Calculated properties

| Crystal | Symmetry | Method | Computed energy gap [eV] |
|---|---|---|---|
| AsPTe₃ | P2/m | rVV10 | 0.00 |